Computed values

Compound & Space group & Case & Theory & E_vac − E_F [eV] \\
\hline
rhombohedral InBiO2 & R-3m & (10-10)-oriented surface, 8.7 Å film & DFT-HSE06 & 3.7 \\
tetragonal Fe4Co5 & I4/mmm & (1 0 0)-oriented surface, 8.4 Å film & r2SCAN+rVV10 & 3.9 \\
tetragonal Y2ScIn2 & P4/mbm & (1 0 1)-oriented surface, 7.6 Å film & r2SCAN+D3(BJ) & 3.4 \\
hexagonal Nb2Co3Ge & P6_3/mmc & (10-10)-oriented surface, 12.6 Å film & v2-sregTM & 4.4 \\
cubic V3Mn & Fm-3m & (1 1 0)-oriented surface, 8.2 Å film & MVS & 4.9 \\
orthorhombic CaAuGa & Imm2 & (1 0 0)-oriented surface, 6.7 Å film & DFT-r2SCAN & 3.8 \\
NbPd2 & - & (010) film, about 10 Å thick, with Ag for the outermost Pd & HSE12 & 4.1 \\
Ti2Ni2CuAl5 & P4/mbm & (100) surface, 17.4 Å film & DFT-HSE06 & 4.4 \\
Zr5Ti4Ir4 & I4/m & (110) surface, 7.5 Å film & DFT-PBEsol & 3.6 \\
tetragonal HfTaAu & P4/nmm & (1 0 0)-oriented surface, 10.3 Å film & DFT-PBEsol & 4.0 \\
tetragonal HfPd5In4 & P4/mmm & (1 1 0)-oriented surface, 7.0 Å film & BEEF-vdW & 4.5 \\
Au5Zn2Ga2 & C2/m & (100) surface, 13.8 Å film & HSEsol & 4.5 \\